First-principles data

| compound | symmetry | case | theory | remark | result |
|---|---|---|---|---|---|
| ZnPbSb2 | I-42d | - | SevenNet-l3i5 (machine-learned potential) | - | c11 43.21 GPa; c12 31.01 GPa; c13 34.74 GPa; c33 49.92 GPa; c44 12.07 GPa; ω_max(Γ) of the simulation cell 175.2 cm^-1 |
| VSe2 | R3m | at 1 GPa | DFT-LDA | - | net magnetization 0.16 Bohr magnetons per atom |
| MgZn3Se3Te | P3m1 | biaxially strained by +1% in the (11-20) plane, cell otherwise fixed | GGA-PBEsol | without LO-TO splitting | ω_max(Γ) 293 cm^-1 |
| Sc2Co3Al | R-3m | - | HSE | doubtful: it relaxed to a cell whose proportions differ from the given one's by over 8% | E_form -0.09 eV atom⁻¹ |
| Ba2SrLa3N3O3 | Cm | - | r²SCAN | - | mean atomic volume 19.4 Å3/atom |
| CaAgAsO4 | I-4 | - | GGA-PBEsol | - | hole conductivity effective mass (directional harmonic mean) 4.624 m₀; isotropic shear modulus μ (Hill approximation) 6.10 GPa; Young's modulus E in the Hill approximation 17.59 GPa; c11 73.94 GPa; c12 54.08 GPa |
| LaRh2Ge2 | I4/mmm | - | GGA-PBEsol | - | E_form -0.93 eV atom⁻¹ |
| PbZn2SeTe2 | Cm | - | r²SCAN | - | E_form -0.51 eV atom⁻¹ |
| Na2PdF3Br | Amm2 | - | HSE | - | theoretical minimum vertical band gap 1.632 eV |
| Ru2Pt3Ag | P4/mmm | - | r²SCAN-L | - | density of states within about 0.2 eV of the Fermi energy 1.379 states/eV per atom |
| MgHg2ZnTe4 | R3m | - | MACE-MPA-0 (machine-learned potential) | - | mean atomic volume 34.7 Å3/atom |
| AgPbSeF | P4/nmm | - | AM05 | - | theoretical band gap 1.18 eV |